formula; symmetry; system; functional; remark; result
hydroxylated (0001) surface of hexagonal La2O3 with 10.0 OH groups per nm²; -; "C atom (bonded to H and 2 C; one of 3 alike) of intact adsorbed pyridine, coverage 0.83 × 10¹⁴ cm⁻²"; PBEsol ΔSCF on r2SCAN+rVV10 geometries; "not checked against measurements; one of several forms of this termination; the surface is metastable, as it has a lower form; a little less sure, as it converged slowly"; ΔBE(C 1s) relative to C bonded to H and 2 C in gas-phase pyridine, 3-atom average -1.04 eV
diffusion of the pair of substitutional Ti and a vacancy on Si sites along the (211) twin boundary in C11b WSi2; -; -; r2SCAN; not checked against measurements; point-defect segregation energy from bulk WSi2 (negative if exothermic) -1.92 eV
Mo solute atom in the Σ9 (221)/[1-10] symmetric tilt GB of face-centred cubic Ir; -; solute on the Ir site 3.7 Å away from the interface plane, boundary area of 0.89 nm² per solute atom; r2SCAN; this method missed its lab check; E_seg relative to a substitutional site in bulk Ir (negative if bound) -0.20 eV
the reaction HfCp2Cl2* + Si* → HfCp2Cl* + SiCl* on Si-terminated HfSi(210) (axes b < c < a); -; -; harmonic transition-state theory on rev-vdW-DF2; "this method missed its lab check on barriers; only an estimate, as no saddle converged"; "base-10 logarithm of the per-site forward rate constant in s⁻¹ at 200 °C and unit coverages 6.0; base-10 logarithm of the per-site forward rate constant in s⁻¹ at 300 °C and unit coverages 7.1; base-10 logarithm of the per-site forward rate constant in s⁻¹ at 400 °C and unit coverages 7.8; log10 of the reverse rate coefficient in s⁻¹ per surface site at 300 °C, for unit coverages of the reacting species 11.0"
4H-SiC; P63mc; defect pair of a magnesium substitutional on silicon and a magnesium substitutional on silicon, 4H polytype, charge 0, spin 2, on the hexagonal site of Si and the quasi-cubic site of Si, about C1 symmetry, nucleus: Si with 4 C at 1.84 to 1.88 Å, 3.89 Å from the atom with the most spin; PBEsol on HSE06 geometries; "a state with opposed spins is lower; the ground state is unsure"; Voronoi spin population of the atom 0.015 electrons
Ti; P63/mmc; chlorine at an interstitial site, energetically favored site, chlorine surrounded by 6 Ti, supplied by HCl decomposition giving off H2; r2SCAN+rVV10 on rescaled r2SCAN geometries; not checked against measurements; "solution energy without ZPE correction 0.13 eV; ZPE-corrected solution energy (ZPE from r2SCAN) 0.14 eV"
parallel bilayer of H-WTe2 on GaS in AbbA AbA stacking; -; stacking order: bottom → top, anions: uppercase, in-plane lattices: strained to match; HSE06-D3(BJ) on r2SCAN+rVV10 geometries; not checked against measurements; potential step (top vacuum minus bottom vacuum) -22.3 mV
LaCu2Si2; I4/mmm; -; LAK; not checked against measurements; "Sharvin conductance per unit area through the (001) plane 0.494 ×10¹⁵ S/m²; Sharvin conductance per unit area through the (100) plane 0.477 ×10¹⁵ S/m²; Sharvin conductance per unit area through the (110) plane 0.449 ×10¹⁵ S/m²; Sharvin conductance per unit area through the (101) plane 0.482 ×10¹⁵ S/m²; Sharvin conductance per unit area through the (111) plane 0.458 ×10¹⁵ S/m²; orientation-averaged ballistic conductance per unit area 0.484 ×10¹⁵ S/m²"
reaction Zr(CH3O)(MeCp)* → Zr(CH3O)* + (MeCp)* on Al-terminated D023-ZrAl3(110); -; -; RPBE//rev-vdW-DF2; "DFT didn't follow the whole path; the saddle is mainly another motion than the bond's breaking"; E_a from the adsorbed reactant 1.65 eV
sapphire (Al2O3); -; beryllium substitutional on aluminum, charge +2, C3 symmetry, atom: the defect's Be, with 3 O as neighbours; r2SCAN; the ground state's spin is unsure; "highest local vibrational mode (LVM) frequency with only this atom allowed to move 791 cm⁻¹; middle principal Einstein frequency of the atom with the rest of the lattice held fixed 786 cm⁻¹; lowest principal Einstein frequency of the atom with the rest of the lattice held fixed 421 cm⁻¹"
amorphous Ga-Zn-O with Ga:Zn = 1:5; -; "Ga atom (neighbours O at 1.81, 1.86, 1.86 and 1.87 Å; nearest metal Zn at 2.73 Å), pristine structure from quench run 6"; LAK ΔSCF on r2SCAN geometries; "not checked against measurements; a learned potential made the glass"; core-electron binding energy shift ΔCEBE of Ga 2p from the Ga mean in the defect-free film 0.08 eV
slab model of the antipolar orthorhombic Pbca Hf0.5Zr0.5O2 (001) surface (free-standing, 6 cation layers); -; Miller indices referred to a 10.0 × 5.2 × 5.1 Å cell, alternating Hf and Zr planes, under +3% biaxial strain, clean surfaces; one-shot HSE06 on r2SCAN+rVV10 orbitals and geometries; "this method missed its lab check; it may have no barrier to the lower form; only metastable; the k-mesh can miss a band edge"; "bulk-referenced ionization potential on the side with the higher vacuum level 9.05 eV; bulk-referenced ionization potential on the side with the lower vacuum level 8.89 eV"
monoclinic Ga2O3; -; cobalt substitutional on gallium, Ga site type: 6 × O at mean 2.00 Å, spin polarization 1 μB at q = +1 and 0 μB at q = 0; r2SCAN; "the spin is unsure; a lower electronic state was found; such values missed their lab check"; PL FWHM (0 K, electron capture, initial charge +1) 0.48 eV
baddeleyite-type HfO2; -; defect pair of a lanthanum substitutional on hafnium and a tantalum substitutional on hafnium, most stable configuration of each charge state; HSE06; "the supercell may bias an open shell's anisotropy; not checked against measurements"; "Fermi level above E_V at which the stable charge state changes between 0 and -1, for a hydrostatic volume change of -1.5% 4.810 eV; Fermi level above E_V at which the stable charge state changes between 0 and -1, for a hydrostatic volume change of +1.5% 4.739 eV; thermodynamic transition level ε(0/-1) relative to the valence band maximum under -2% biaxial strain in the (001) plane 4.946 eV; thermodynamic transition level ε(0/-1) relative to the valence band maximum under +2% biaxial strain in the (001) plane 4.662 eV; Fermi level above E_V at which the stable charge state changes between 0 and -1, at -1% strain under uniaxial stress along [100] 4.815 eV; Fermi level above E_V at which the stable charge state changes between 0 and -1, at +1% strain under uniaxial stress along [100] 4.717 eV"
amorphous In-Ga-Zn oxide (In:Ga:Zn = 5:1:3); -; "Zn atom (neighbours O at 1.96, 1.96 and 1.98 Å; H at 1.62 Å; nearest metal Zn at 2.69 Å; 1.62 Å from the defect) at an O vacancy holding one H (charge +1; as H on metal; the missing O was bonded to 3 In and 1 Zn; nearest metals Zn at 1.9 Å, In at 2.1 Å, In at 2.2 Å, In at 2.8 Å and Zn at 3.0 Å)"; HSE06 ΔSCF on r2SCAN geometries; "not checked against measurements; a learned potential made the glass; without the cell's charged background, about 0.2 eV higher per unit of positive charge"; core-electron binding energy shift ΔCEBE of Zn 2p from the Zn mean in the defect-free film 0.41 eV
wurtzite GaN; P63mc; B on Ga's site next to Li on Ga's site, net spin 0 μB at charge 0 and 1 μB at charge -1; r2SCAN; "the same atoms are lower as another defect; the spin is unsure; one charge would lose its carrier to a band; this method missed its lab check"; "transition level ε(-/0) measured from the VBM -0.07 eV; transition level ε(-/0) measured down from the CBM 2.43 eV"